DFT results

Task: estimate the DFT-r2SCAN result for the (11-20) surface of La3CuSiS7 (space group P63) (ending in half a plane of Cu2Si2S2 over 2 S, from the bulk band edges).
Answer: ionization energy 5.51 eV

Q: What does r²SCAN with HSE06 band edges give for Li_Sr in Sr₄RhTaO₈ (space group Cmmm) (lattice site 4j, frac. coords. 0 0.15 0.5, grown under conditions where the defect forms most readily) (remark: further charges may be stable)?
A: The formation energy with Fermi level in mid gap is 0.27 eV.

Q: What does DFT-r2SCAN give for Bi₂NiGaO₆ (space group R3)?
A: The calculated band gap is 0.15 eV.

Q: What does DFT-r2SCAN give for Ba as a dilute alloying solute in TiFe₆Ge₆ (space group P6/mmm) (remark: it replaces Ti)?
A: The heat of solution at saturation is 3.44 eV and the change of volume is 20.7 Å³ per solute atom.

Q: What does r²SCAN with HSE06 band edges give for Al_Zn in Zn₂SiO₄-III (at the allowed chemical potentials that minimize its formation energy) (remark: further charges may be stable)?
A: The formation energy with Fermi level at valence band top (charge +1) is -2.78 eV and the formation energy with Fermi level at valence band top (charge 0) is 1.81 eV.

Task: estimate the DFT-HSE06 result for the (10-12) surface of Ca2VO3 (space group P-3m1) (ending in Ca2VO3 over Ca2VO3, from the bulk band edges).
Answer: ionization energy 2.40 eV

Q: What does PBE0 give for Cl on O's site next to interstitial H in monoclinic ZrO2 (space group P21/c)?
A: The transition level above valence band (+4/+2) is 0.77 eV, the transition level above valence band (+2/0) is 4.20 eV and the transition level above valence band (0/-1) is 5.33 eV.

Q: What does PBE0 give for the Sn_Hf–Fᵢ complex in monoclinic HfO₂ (remark: Sn_Hf–F_i can rearrange into a lower defect)?
A: The transition level above valence band (0/-1) is 1.57 eV and the transition level above valence band (-1/-3) is 4.90 eV.